Relaxed structures from a DFT study of Mg substituting for Al at the (211) twin boundary in θ-CuAl2

They can include metastable forms and reference structures, such as a clean host or a free molecule. Learned potentials proposed many of the starting structures, and made any amorphous part.

A periodic cell (Al95Cu48Mg), relaxed in r2SCAN with the first 24 atoms held:
144
Lattice="6.8402 -4.8015 0 1.689 9.603 0 0 0 28.1067" pbc="T T T"
Cu 1.464 2.077 0.713
Cu 2.308 6.878 0.713
Al 4.456 -0.753 1.02
Al 5.3 4.048 1.02
Al 5.98 -3.622 1.318
Al 6.825 1.18 1.318
Al 1.536 -0.371 1.495
Al 2.381 4.43 1.495
Al 3.8 1.877 1.702
Al 4.644 6.678 1.702
Cu 6.787 -1.255 1.821
Cu 7.631 3.546 1.821
Cu 1.587 2.341 26.371
Cu 2.431 7.142 26.371
Al 5.429 0.671 26.752
Al 6.273 5.473 26.752
Al 0.71 0.084 27.033
Al 1.554 4.885 27.033
Al 2.979 -1.721 27.088
Al 3.823 3.08 27.088
Al 6.177 -1.979 27.387
Al 7.022 2.823 27.387
Cu 3.087 0.707 27.653
Cu 3.932 5.509 27.653
Cu 5.326 0.291 3.056
Cu 6.17 5.094 3.056
Al 1.457 2.053 3.264
Al 2.299 6.853 3.263
Al 5.311 -2.191 3.708
Al 3.005 -0.575 3.673
Al 6.156 2.609 3.706
Al 3.85 4.226 3.673
Al 7.637 -0.092 4.005
Al 8.48 4.709 4.004
Cu 3.807 1.755 4.237
Cu 4.65 6.557 4.237
Cu 2.297 3.212 5.401
Cu 3.141 8.014 5.399
Al 5.302 0.221 5.61
Al 6.145 5.021 5.61
Al 6.801 -2.434 5.925
Al 7.645 2.366 5.925
Al 2.313 0.746 6.054
Al 3.158 5.548 6.056
Al 3.809 -1.899 6.345
Al 4.657 2.901 6.344
Cu 7.648 -0.11 6.56
Cu 8.491 4.691 6.555
Cu 5.306 -3.439 7.723
Cu 6.152 1.36 7.727
Al 2.304 3.145 7.955
Al 3.146 7.95 7.953
Al 6.136 -1.116 8.349
Al 3.804 0.505 8.28
Al 6.983 3.687 8.346
Al 4.651 5.307 8.282
Al 0.814 1.013 8.683
Al 1.667 5.818 8.684
Cu 3.798 -1.965 8.89
Cu 4.648 2.837 8.889
Cu 2.314 -0.521 10.097
Cu 3.164 4.282 10.093
Al 5.294 -3.491 10.254
Al 6.152 1.321 10.261
Al 0.825 3.413 10.541
Al 1.67 8.213 10.538
Al 3.181 1.809 10.728
Al 4.041 6.608 10.752
Al 4.648 -0.788 11.006
Al 5.492 4.003 11.018
Cu 0.802 0.93 11.229
Cu 1.663 5.728 11.237
Cu 6.116 -2.321 12.29
Cu 6.998 2.483 12.305
Al 2.308 -0.622 12.676
Al 3.136 4.135 12.676
Al 7.042 -0.076 12.985
Al 4.774 1.718 12.958
Al 7.864 4.748 12.982
Al 5.58 6.549 13.038
Al 1.489 2.024 13.298
Al 2.415 6.813 13.295
Cu 4.65 -0.688 13.567
Cu 5.474 4.101 13.578
Cu 7.14 2.757 14.749
Cu 6.204 -2.091 14.759
Mg 3.25 0.836 15.118
Al 4.075 5.561 15.056
Al 1.693 3.586 15.397
Al 2.607 8.42 15.374
Al 6.145 0.395 15.528
Al 6.987 5.171 15.551
Al 3.879 -1.888 15.761
Al 4.862 3.043 15.789
Cu 0.844 1.243 15.919
Cu 1.744 6.035 15.861
Cu 3.205 4.503 17.109
Cu 2.34 -0.312 17.17
Al 6.221 -2.056 17.334
Al 7.116 2.744 17.339
Al 4.688 0.564 17.746
Al 5.527 5.374 17.743
Al 2.372 2.175 17.782
Al 3.211 6.976 17.782
Al 0.041 0.084 18.091
Al 0.889 4.881 18.064
Cu 3.884 -1.768 18.311
Cu 4.734 3.049 18.307
Cu 5.393 -3.215 19.485
Cu 6.238 1.587 19.466
Al 2.388 -0.226 19.691
Al 3.226 4.582 19.666
Al 0.894 2.435 20
Al 1.736 7.234 20.008
Al 5.382 -0.749 20.122
Al 6.228 4.053 20.123
Al 3.885 1.9 20.414
Al 4.726 6.69 20.425
Cu 0.045 0.11 20.641
Cu 0.89 4.909 20.624
Cu 2.395 3.443 21.793
Cu 3.24 8.242 21.8
Al 5.401 -3.139 22.034
Al 6.247 1.665 22.02
Al 3.898 -0.501 22.363
Al 1.565 1.117 22.416
Al 4.742 4.304 22.362
Al 2.406 5.915 22.414
Al 6.892 -1.004 22.762
Al 7.733 3.795 22.768
Cu 3.905 1.971 22.962
Cu 4.747 6.771 22.971
Cu 5.396 0.534 24.17
Cu 6.24 5.334 24.175
Al 2.41 3.501 24.325
Al 3.254 8.305 24.328
Al 6.892 -3.394 24.611
Al 7.736 1.409 24.608
Al 4.523 -1.794 24.819
Al 5.366 3.006 24.816
Al 3.069 0.801 25.092
Al 3.91 5.601 25.093
Cu 6.904 -0.911 25.312
Cu 7.749 3.89 25.314

A periodic cell (Al95Cu48Mg), relaxed in r2SCAN with the first 24 atoms held:
144
Lattice="6.8402 -4.8015 0 1.689 9.603 0 0 0 28.1067" pbc="T T T"
Cu 1.464 2.077 0.713
Cu 2.308 6.878 0.713
Al 4.456 -0.753 1.02
Al 5.3 4.048 1.02
Al 5.98 -3.622 1.318
Al 6.825 1.18 1.318
Al 1.536 -0.371 1.495
Al 2.381 4.43 1.495
Al 3.8 1.877 1.702
Al 4.644 6.678 1.702
Cu 6.787 -1.255 1.821
Cu 7.631 3.546 1.821
Cu 1.587 2.341 26.371
Cu 2.431 7.142 26.371
Al 5.429 0.671 26.752
Al 6.273 5.473 26.752
Al 0.71 0.084 27.033
Al 1.554 4.885 27.033
Al 2.979 -1.721 27.088
Al 3.823 3.08 27.088
Al 6.177 -1.979 27.387
Al 7.022 2.823 27.387
Cu 3.087 0.707 27.653
Cu 3.932 5.509 27.653
Cu 5.325 0.291 3.056
Cu 6.17 5.093 3.057
Al 1.455 2.05 3.264
Al 2.3 6.852 3.264
Al 5.312 -2.193 3.709
Al 3.004 -0.578 3.675
Al 6.157 2.607 3.709
Al 3.849 4.225 3.674
Al 7.635 -0.094 4.006
Al 8.482 4.709 4.006
Cu 3.805 1.753 4.237
Cu 4.65 6.554 4.239
Cu 2.295 3.209 5.4
Cu 3.14 8.009 5.402
Al 5.299 0.217 5.609
Al 6.145 5.019 5.611
Al 6.8 -2.441 5.928
Al 7.644 2.361 5.927
Al 2.312 0.742 6.055
Al 3.156 5.543 6.058
Al 3.809 -1.901 6.346
Al 4.652 2.898 6.346
Cu 7.645 -0.116 6.56
Cu 8.49 4.687 6.559
Cu 5.303 -3.445 7.728
Cu 6.148 1.354 7.727
Al 2.296 3.136 7.955
Al 3.142 7.94 7.956
Al 3.8 0.498 8.286
Al 6.976 3.681 8.343
Al 4.646 5.299 8.287
Al 6.134 -1.121 8.351
Al 0.812 1.005 8.689
Al 1.66 5.805 8.687
Cu 3.796 -1.97 8.893
Cu 4.639 2.827 8.891
Cu 2.31 -0.527 10.1
Cu 3.154 4.269 10.097
Al 5.294 -3.488 10.262
Al 6.142 1.306 10.257
Al 0.816 3.401 10.543
Al 1.664 8.203 10.529
Al 3.185 1.798 10.75
Al 4.029 6.6 10.743
Al 4.641 -0.799 11.022
Al 5.487 4.004 11.011
Cu 0.801 0.917 11.243
Cu 1.656 5.718 11.24
Cu 6.126 -2.329 12.311
Cu 6.977 2.473 12.285
Al 2.292 -0.648 12.681
Al 3.131 4.135 12.68
Al 7.02 -0.069 12.978
Al 4.747 1.729 13.013
Al 7.854 4.727 12.97
Al 5.577 6.536 13.016
Al 1.536 1.989 13.312
Al 2.399 6.801 13.305
Cu 4.633 -0.697 13.589
Cu 5.472 4.104 13.577
Cu 7.101 2.735 14.719
Cu 6.257 -2.055 14.763
Al 3.256 0.758 15.048
Al 4.105 5.559 15.052
Al 1.755 3.629 15.345
Al 2.567 8.434 15.369
Al 6.195 0.405 15.541
Al 7.025 5.197 15.531
Al 3.912 -1.874 15.742
Al 4.74 2.929 15.734
Cu 1.789 6.055 15.82
Cu 0.94 1.276 15.852
Cu 2.409 -0.277 17.099
Cu 3.227 4.523 17.103
Al 6.245 -2.002 17.302
Mg 7.134 2.809 17.357
Al 4.727 0.603 17.739
Al 5.547 5.378 17.724
Al 2.391 2.211 17.761
Al 3.247 6.998 17.755
Al 0.182 0.27 18.088
Al 0.921 4.881 18.08
Cu 3.902 -1.746 18.29
Cu 4.704 3.052 18.325
Cu 5.4 -3.199 19.467
Cu 6.236 1.585 19.512
Al 2.429 -0.211 19.684
Al 3.24 4.581 19.682
Al 0.906 2.448 19.999
Al 1.757 7.228 19.996
Al 5.388 -0.739 20.13
Al 6.226 4.055 20.117
Al 3.892 1.904 20.433
Al 4.734 6.707 20.405
Cu 0.057 0.117 20.619
Cu 0.903 4.907 20.638
Cu 2.4 3.443 21.81
Cu 3.241 8.247 21.787
Al 5.404 -3.135 22.017
Al 6.25 1.666 22.037
Al 3.9 -0.499 22.367
Al 1.572 1.117 22.41
Al 4.749 4.304 22.36
Al 2.416 5.92 22.415
Al 6.894 -1.006 22.771
Al 7.739 3.803 22.757
Cu 3.906 1.973 22.978
Cu 4.751 6.773 22.958
Cu 5.397 0.534 24.174
Cu 6.245 5.338 24.168
Al 2.413 3.502 24.335
Al 3.255 8.304 24.32
Al 6.893 -3.392 24.608
Al 7.737 1.41 24.608
Al 4.521 -1.795 24.817
Al 5.37 3.01 24.819
Al 3.067 0.8 25.094
Al 3.918 5.607 25.089
Cu 6.905 -0.91 25.315
Cu 7.75 3.892 25.312

A slab (Al95Cu48Mg), relaxed in r2SCAN with the first 24 atoms held:
144
Lattice="6.8402 -4.8015 0 1.689 9.603 0 0 0 39.64" pbc="T T F"
Cu 1.571 2.317 17.955
Cu 2.416 7.118 17.955
Al 5.417 0.649 18.338
Al 6.262 5.45 18.338
Al 0.703 0.057 18.611
Al 1.547 4.858 18.611
Al 2.96 -1.743 18.666
Al 3.805 3.059 18.666
Al 6.166 -2.003 18.966
Al 7.01 2.799 18.966
Cu 3.075 0.682 19.226
Cu 3.92 5.484 19.226
Cu 1.445 2.041 20.403
Cu 2.289 6.843 20.403
Al 4.431 -0.789 20.708
Al 5.276 4.013 20.708
Al 5.963 -3.666 20.989
Al 6.808 1.135 20.989
Al 1.511 -0.405 21.178
Al 2.356 4.396 21.178
Al 3.778 1.839 21.382
Al 4.623 6.64 21.382
Cu 6.763 -1.296 21.505
Cu 7.607 3.505 21.505
Cu 6.272 -1.975 6.477
Cu 7.117 2.827 6.476
Al 3.359 1.126 6.883
Al 4.204 5.928 6.884
Al 6.204 0.476 6.98
Al 7.048 5.277 6.981
Al 1.707 3.534 7.052
Al 2.552 8.335 7.052
Al 4.052 -1.525 7.245
Al 4.897 3.276 7.245
Cu 0.912 1.219 7.472
Cu 1.757 6.02 7.471
Cu 2.39 -0.259 8.72
Cu 3.235 4.543 8.719
Al 6.267 -2.083 8.967
Al 7.111 2.718 8.967
Al 4.766 0.568 9.299
Al 5.61 5.369 9.3
Al 2.396 2.202 9.424
Al 3.241 7.003 9.424
Al 0.069 0.074 9.653
Al 0.914 4.876 9.653
Cu 3.916 -1.747 9.847
Cu 4.761 3.054 9.846
Cu 5.396 -3.219 11.071
Cu 6.241 1.583 11.071
Al 2.409 -0.238 11.268
Al 3.254 4.564 11.268
Al 0.892 2.425 11.59
Al 1.737 7.227 11.59
Al 5.387 -0.747 11.685
Al 6.232 4.054 11.685
Al 3.904 1.904 11.991
Al 4.748 6.705 11.991
Cu 0.053 0.095 12.216
Cu 0.898 4.896 12.217
Cu 2.397 3.426 13.382
Cu 3.242 8.228 13.382
Al 5.399 -3.162 13.615
Al 6.243 1.64 13.615
Al 3.896 -0.515 13.93
Al 4.74 4.287 13.93
Al 1.565 1.103 13.999
Al 2.41 5.905 13.999
Al 6.888 -1.027 14.344
Al 7.733 3.774 14.344
Cu 3.903 1.956 14.551
Cu 4.747 6.758 14.551
Cu 5.387 0.509 15.749
Cu 6.231 5.311 15.748
Al 2.401 3.474 15.912
Al 3.246 8.275 15.912
Al 6.879 -3.412 16.192
Al 7.724 1.389 16.192
Al 4.513 -1.815 16.405
Al 5.358 2.987 16.405
Al 3.059 0.781 16.673
Al 3.904 5.582 16.672
Cu 6.894 -0.931 16.895
Cu 7.739 3.871 16.895
Cu 5.306 0.255 22.736
Cu 6.151 5.056 22.738
Al 1.434 2.01 22.946
Al 2.282 6.812 22.948
Al 5.289 -2.231 23.387
Al 2.982 -0.617 23.354
Al 6.13 2.57 23.385
Al 3.826 4.186 23.355
Al 7.614 -0.129 23.691
Al 8.458 4.67 23.691
Cu 3.782 1.709 23.921
Cu 4.629 6.513 23.923
Cu 2.275 3.171 25.081
Cu 3.119 7.974 25.082
Al 5.282 0.171 25.292
Al 6.127 4.974 25.291
Al 6.776 -2.479 25.619
Al 7.622 2.32 25.611
Al 2.286 0.704 25.74
Al 3.124 5.508 25.736
Al 3.788 -1.951 26.028
Al 4.628 2.848 26.026
Cu 7.62 -0.157 26.241
Cu 8.466 4.646 26.243
Cu 5.282 -3.494 27.421
Cu 6.128 1.316 27.413
Al 2.278 3.119 27.647
Al 3.128 7.925 27.644
Al 3.786 0.471 27.967
Al 4.618 5.27 27.968
Al 6.131 -1.16 28.056
Al 6.963 3.641 28.052
Al 0.787 0.98 28.377
Al 1.635 5.778 28.366
Cu 3.785 -2.006 28.564
Cu 4.617 2.798 28.562
Cu 2.295 -0.529 29.774
Cu 3.14 4.268 29.797
Al 5.303 -3.514 29.991
Al 6.132 1.298 29.979
Al 1.622 8.232 30.229
Al 0.782 3.405 30.25
Al 3.98 6.596 30.337
Al 3.138 1.789 30.358
Al 4.657 -0.869 30.653
Al 5.499 3.941 30.658
Cu 0.796 0.971 30.94
Cu 1.605 5.749 30.909
Cu 6.103 -2.363 32.157
Cu 6.98 2.459 32.157
Al 2.416 -0.43 32.322
Al 3.303 4.517 32.377
Al 6.915 -0.025 32.603
Al 4.624 1.685 32.624
Al 7.833 4.757 32.624
Al 5.415 6.503 32.664
Al 2.53 7.095 32.795
Mg 1.709 2.277 33.096
Cu 4.633 -0.747 33.162
Cu 5.517 4.064 33.161

A slab (Al95Cu48Mg), relaxed in r2SCAN with the first 24 atoms held:
144
Lattice="6.8402 -4.8015 0 1.689 9.603 0 0 0 39.64" pbc="T T F"
Cu 1.571 2.317 17.955
Cu 2.416 7.118 17.955
Al 5.417 0.649 18.338
Al 6.262 5.45 18.338
Al 0.703 0.057 18.611
Al 1.547 4.858 18.611
Al 2.96 -1.743 18.666
Al 3.805 3.059 18.666
Al 6.166 -2.003 18.966
Al 7.01 2.799 18.966
Cu 3.075 0.682 19.226
Cu 3.92 5.484 19.226
Cu 1.445 2.041 20.403
Cu 2.289 6.843 20.403
Al 4.431 -0.789 20.708
Al 5.276 4.013 20.708
Al 5.963 -3.666 20.989
Al 6.808 1.135 20.989
Al 1.511 -0.405 21.178
Al 2.356 4.396 21.178
Al 3.778 1.839 21.382
Al 4.623 6.64 21.382
Cu 6.763 -1.296 21.505
Cu 7.607 3.505 21.505
Cu 6.272 -1.974 6.477
Cu 7.117 2.827 6.477
Al 3.36 1.127 6.885
Al 4.204 5.929 6.885
Al 6.204 0.476 6.981
Al 7.048 5.277 6.981
Al 1.706 3.534 7.053
Al 2.551 8.336 7.053
Al 4.052 -1.524 7.245
Al 4.897 3.277 7.245
Cu 0.912 1.219 7.472
Cu 1.757 6.021 7.472
Cu 2.39 -0.258 8.72
Cu 3.234 4.543 8.72
Al 6.266 -2.082 8.968
Al 7.111 2.719 8.968
Al 4.766 0.568 9.3
Al 5.61 5.37 9.3
Al 2.396 2.202 9.425
Al 3.24 7.003 9.425
Al 0.069 0.075 9.654
Al 0.913 4.876 9.654
Cu 3.916 -1.747 9.847
Cu 4.761 3.055 9.847
Cu 5.396 -3.219 11.071
Cu 6.24 1.583 11.071
Al 2.409 -0.237 11.269
Al 3.253 4.564 11.268
Al 0.891 2.426 11.591
Al 1.736 7.227 11.59
Al 5.387 -0.747 11.686
Al 6.231 4.055 11.686
Al 3.903 1.905 11.992
Al 4.747 6.706 11.992
Cu 0.053 0.095 12.217
Cu 0.898 4.897 12.217
Cu 2.397 3.427 13.382
Cu 3.242 8.228 13.382
Al 5.398 -3.161 13.615
Al 6.243 1.641 13.615
Al 3.895 -0.515 13.93
Al 4.74 4.287 13.93
Al 1.566 1.103 13.999
Al 2.41 5.905 13.998
Al 6.888 -1.027 14.344
Al 7.733 3.775 14.344
Cu 3.903 1.956 14.552
Cu 4.747 6.758 14.551
Cu 5.387 0.509 15.748
Cu 6.231 5.311 15.748
Al 2.401 3.474 15.912
Al 3.246 8.275 15.912
Al 6.879 -3.412 16.192
Al 7.724 1.389 16.192
Al 4.513 -1.815 16.405
Al 5.357 2.987 16.405
Al 3.059 0.782 16.672
Al 3.904 5.582 16.673
Cu 6.894 -0.93 16.895
Cu 7.739 3.871 16.895
Cu 5.306 0.254 22.738
Cu 6.151 5.056 22.739
Al 1.437 2.013 22.947
Al 2.281 6.814 22.946
Al 5.29 -2.232 23.385
Al 2.982 -0.616 23.353
Al 6.133 2.569 23.386
Al 3.827 4.186 23.351
Al 7.614 -0.129 23.688
Al 8.463 4.673 23.689
Cu 3.784 1.711 23.923
Cu 4.629 6.512 23.922
Cu 2.277 3.179 25.077
Cu 3.123 7.973 25.081
Al 5.279 0.169 25.29
Al 6.133 4.976 25.292
Al 6.778 -2.482 25.612
Al 7.622 2.324 25.614
Al 2.28 0.71 25.735
Al 3.13 5.51 25.738
Al 3.789 -1.957 26.028
Al 4.636 2.85 26.024
Cu 7.619 -0.155 26.241
Cu 8.469 4.645 26.24
Cu 5.289 -3.493 27.423
Cu 6.128 1.311 27.416
Al 2.295 3.131 27.634
Al 3.132 7.93 27.645
Al 6.122 -1.163 28.043
Al 3.782 0.469 27.96
Al 4.638 5.264 27.956
Al 6.971 3.639 28.05
Al 0.805 0.983 28.354
Al 1.641 5.792 28.354
Cu 3.785 -2.005 28.565
Cu 4.633 2.796 28.563
Cu 2.3 -0.532 29.785
Cu 3.15 4.278 29.762
Al 5.305 -3.524 29.996
Al 6.147 1.302 29.989
Al 0.805 3.427 30.209
Al 3.157 1.792 30.333
Al 4.005 6.58 30.329
Al 1.609 8.245 30.263
Al 4.665 -0.857 30.644
Al 5.492 3.929 30.688
Cu 0.789 0.962 30.891
Cu 1.626 5.77 30.886
Cu 6.149 -2.329 32.108
Cu 7.001 2.439 32.195
Al 3.24 4.425 32.35
Al 2.461 -0.351 32.37
Al 6.985 -0.049 32.591
Al 4.612 1.67 32.641
Al 5.46 6.461 32.644
Al 1.715 2.287 32.769
Al 2.62 7.058 32.765
Mg 7.984 4.79 33.001
Cu 4.691 -0.761 33.143
Cu 5.468 4.023 33.15

A slab (Al95Cu48Mg), relaxed in r2SCAN with the first 24 atoms held:
144
Lattice="6.8402 -4.8015 0 1.689 9.603 0 0 0 39.64" pbc="T T F"
Cu 1.571 2.317 17.955
Cu 2.416 7.118 17.955
Al 5.417 0.649 18.338
Al 6.262 5.45 18.338
Al 0.703 0.057 18.611
Al 1.547 4.858 18.611
Al 2.96 -1.743 18.666
Al 3.805 3.059 18.666
Al 6.166 -2.003 18.966
Al 7.01 2.799 18.966
Cu 3.075 0.682 19.226
Cu 3.92 5.484 19.226
Cu 1.445 2.041 20.403
Cu 2.289 6.843 20.403
Al 4.431 -0.789 20.708
Al 5.276 4.013 20.708
Al 5.963 -3.666 20.989
Al 6.808 1.135 20.989
Al 1.511 -0.405 21.178
Al 2.356 4.396 21.178
Al 3.778 1.839 21.382
Al 4.623 6.64 21.382
Cu 6.763 -1.296 21.505
Cu 7.607 3.505 21.505
Cu 6.271 -1.973 6.477
Cu 7.115 2.828 6.477
Al 3.358 1.127 6.884
Al 4.203 5.93 6.885
Al 6.202 0.477 6.981
Al 7.047 5.278 6.982
Al 1.705 3.535 7.053
Al 2.549 8.337 7.053
Al 4.051 -1.524 7.245
Al 4.895 3.277 7.245
Cu 0.91 1.22 7.472
Cu 1.755 6.021 7.472
Cu 2.388 -0.258 8.72
Cu 3.233 4.544 8.72
Al 6.265 -2.082 8.968
Al 7.109 2.72 8.968
Al 4.764 0.569 9.3
Al 5.608 5.37 9.301
Al 2.395 2.203 9.424
Al 3.239 7.004 9.424
Al 0.067 0.075 9.654
Al 0.912 4.877 9.654
Cu 3.915 -1.746 9.847
Cu 4.759 3.055 9.847
Cu 5.395 -3.218 11.071
Cu 6.239 1.583 11.071
Al 2.407 -0.237 11.268
Al 3.252 4.565 11.269
Al 0.89 2.426 11.59
Al 1.735 7.228 11.59
Al 5.385 -0.746 11.686
Al 6.23 4.055 11.686
Al 3.902 1.905 11.992
Al 4.746 6.707 11.992
Cu 0.052 0.096 12.217
Cu 0.896 4.897 12.217
Cu 2.396 3.427 13.382
Cu 3.24 8.229 13.382
Al 5.397 -3.16 13.615
Al 6.242 1.641 13.615
Al 3.895 -0.514 13.931
Al 4.739 4.287 13.93
Al 1.564 1.104 13.999
Al 2.409 5.906 13.999
Al 6.887 -1.027 14.344
Al 7.732 3.775 14.344
Cu 3.902 1.957 14.552
Cu 4.746 6.758 14.552
Cu 5.386 0.509 15.748
Cu 6.231 5.311 15.748
Al 2.401 3.474 15.912
Al 3.245 8.276 15.912
Al 6.879 -3.412 16.192
Al 7.722 1.39 16.193
Al 4.513 -1.815 16.405
Al 5.357 2.987 16.405
Al 3.059 0.781 16.673
Al 3.903 5.582 16.672
Cu 6.893 -0.931 16.895
Cu 7.738 3.872 16.896
Cu 5.306 0.255 22.737
Cu 6.152 5.055 22.74
Al 1.436 2.014 22.947
Al 2.281 6.813 22.947
Al 5.289 -2.232 23.383
Al 2.984 -0.617 23.355
Al 6.133 2.568 23.384
Al 3.827 4.186 23.354
Al 7.615 -0.129 23.69
Al 8.46 4.672 23.689
Cu 3.783 1.712 23.921
Cu 4.629 6.512 23.923
Cu 2.277 3.176 25.081
Cu 3.117 7.972 25.078
Al 5.286 0.178 25.292
Al 6.124 4.973 25.293
Al 6.779 -2.477 25.611
Al 7.619 2.321 25.616
Al 2.281 0.708 25.733
Al 3.127 5.509 25.739
Al 3.787 -1.946 26.023
Al 4.63 2.846 26.03
Cu 7.623 -0.152 26.246
Cu 8.468 4.645 26.243
Cu 5.281 -3.485 27.408
Cu 6.129 1.317 27.428
Al 2.29 3.136 27.645
Al 3.131 7.926 27.646
Al 3.776 0.469 27.945
Al 6.112 -1.153 28.037
Al 6.964 3.647 28.047
Al 4.629 5.269 27.964
Al 0.8 0.991 28.344
Al 1.639 5.789 28.379
Cu 3.784 -1.992 28.565
Cu 4.625 2.796 28.578
Cu 2.305 -0.522 29.799
Cu 3.151 4.275 29.805
Al 5.296 -3.505 29.971
Al 6.16 1.309 30.004
Al 0.769 3.458 30.203
Al 1.628 8.244 30.219
Al 3.116 1.794 30.302
Al 3.991 6.59 30.307
Al 4.66 -0.844 30.671
Al 5.515 3.939 30.669
Cu 0.778 0.99 30.868
Cu 1.64 5.767 30.943
Cu 6.135 -2.354 32.142
Cu 7.031 2.511 32.17
Al 2.438 -0.247 32.441
Al 3.336 4.54 32.42
Al 6.898 0.01 32.592
Al 5.404 6.613 32.636
Al 1.69 2.404 32.74
Al 7.991 4.775 32.68
Al 2.621 7.164 32.746
Mg 4.563 1.815 32.941
Cu 5.651 4.253 33.121
Cu 4.663 -0.774 33.175

A slab (Al95Cu48Mg), relaxed in r2SCAN with the first 24 atoms held:
144
Lattice="6.8402 -4.8015 0 1.689 9.603 0 0 0 39.64" pbc="T T F"
Cu 1.571 2.317 17.955
Cu 2.416 7.118 17.955
Al 5.417 0.649 18.338
Al 6.262 5.45 18.338
Al 0.703 0.057 18.611
Al 1.547 4.858 18.611
Al 2.96 -1.743 18.666
Al 3.805 3.059 18.666
Al 6.166 -2.003 18.966
Al 7.01 2.799 18.966
Cu 3.075 0.682 19.226
Cu 3.92 5.484 19.226
Cu 1.445 2.041 20.403
Cu 2.289 6.843 20.403
Al 4.431 -0.789 20.708
Al 5.276 4.013 20.708
Al 5.963 -3.666 20.989
Al 6.808 1.135 20.989
Al 1.511 -0.405 21.178
Al 2.356 4.396 21.178
Al 3.778 1.839 21.382
Al 4.623 6.64 21.382
Cu 6.763 -1.296 21.505
Cu 7.607 3.505 21.505
Cu 6.27 -1.973 6.477
Cu 7.115 2.828 6.477
Al 3.358 1.128 6.884
Al 4.203 5.93 6.885
Al 6.202 0.477 6.981
Al 7.046 5.278 6.982
Al 1.704 3.535 7.054
Al 2.55 8.337 7.053
Al 4.05 -1.523 7.245
Al 4.895 3.278 7.245
Cu 0.91 1.22 7.472
Cu 1.755 6.022 7.471
Cu 2.388 -0.257 8.72
Cu 3.233 4.544 8.72
Al 6.265 -2.081 8.968
Al 7.109 2.72 8.967
Al 4.764 0.569 9.3
Al 5.609 5.37 9.301
Al 2.395 2.203 9.424
Al 3.239 7.005 9.424
Al 0.067 0.075 9.654
Al 0.912 4.877 9.653
Cu 3.915 -1.746 9.847
Cu 4.759 3.056 9.847
Cu 5.395 -3.218 11.071
Cu 6.239 1.584 11.071
Al 2.408 -0.237 11.269
Al 3.252 4.565 11.268
Al 0.89 2.426 11.591
Al 1.735 7.228 11.591
Al 5.386 -0.746 11.685
Al 6.23 4.055 11.685
Al 3.902 1.906 11.992
Al 4.747 6.707 11.992
Cu 0.052 0.096 12.217
Cu 0.897 4.898 12.217
Cu 2.396 3.427 13.382
Cu 3.241 8.229 13.382
Al 5.398 -3.161 13.615
Al 6.242 1.641 13.615
Al 3.895 -0.514 13.93
Al 4.739 4.287 13.931
Al 1.565 1.104 13.998
Al 2.409 5.905 13.999
Al 6.887 -1.027 14.344
Al 7.732 3.775 14.344
Cu 3.902 1.956 14.551
Cu 4.747 6.758 14.551
Cu 5.386 0.509 15.748
Cu 6.231 5.311 15.749
Al 2.4 3.474 15.912
Al 3.246 8.276 15.912
Al 6.879 -3.412 16.192
Al 7.723 1.389 16.193
Al 4.513 -1.814 16.405
Al 5.357 2.987 16.404
Al 3.059 0.781 16.673
Al 3.903 5.582 16.672
Cu 6.893 -0.93 16.895
Cu 7.739 3.871 16.895
Cu 5.305 0.255 22.737
Cu 6.151 5.055 22.738
Al 1.434 2.011 22.945
Al 2.283 6.814 22.946
Al 5.288 -2.232 23.383
Al 2.98 -0.617 23.353
Al 6.134 2.569 23.389
Al 3.827 4.188 23.356
Al 7.613 -0.129 23.686
Al 8.459 4.672 23.693
Cu 3.782 1.711 23.92
Cu 4.63 6.514 23.925
Cu 2.271 3.176 25.074
Cu 3.117 7.975 25.084
Al 5.279 0.171 25.288
Al 6.124 4.976 25.297
Al 6.776 -2.48 25.615
Al 7.623 2.323 25.619
Al 2.277 0.708 25.731
Al 3.129 5.511 25.743
Al 3.78 -1.951 26.036
Al 4.627 2.848 26.02
Cu 7.618 -0.154 26.238
Cu 8.461 4.65 26.247
Cu 5.281 -3.485 27.424
Cu 6.126 1.31 27.419
Al 2.282 3.135 27.638
Al 3.124 7.935 27.654
Al 6.112 -1.15 28.039
Al 3.772 0.474 27.955
Al 6.968 3.635 28.045
Al 4.613 5.269 27.971
Al 0.817 0.989 28.361
Al 1.636 5.792 28.366
Cu 4.611 2.799 28.543
Cu 3.773 -1.993 28.573
Cu 2.306 -0.517 29.81
Cu 3.105 4.283 29.783
Al 5.405 -3.362 29.961
Al 6.155 1.289 29.993
Al 0.768 3.447 30.228
Al 1.629 8.242 30.234
Al 3.178 1.812 30.337
Al 3.992 6.593 30.352
Al 4.657 -0.831 30.687
Mg 5.527 4 30.69
Cu 0.814 0.987 30.942
Cu 1.626 5.783 30.939
Cu 6.164 -2.352 32.204
Cu 7.024 2.443 32.246
Al 2.468 -0.266 32.416
Al 3.287 4.554 32.467
Al 6.992 -0.041 32.648
Al 7.825 4.762 32.638
Al 4.637 1.716 32.667
Al 5.449 6.508 32.67
Al 1.781 2.378 32.773
Al 2.618 7.178 32.792
Cu 4.69 -0.735 33.17
Cu 5.53 4.066 33.243
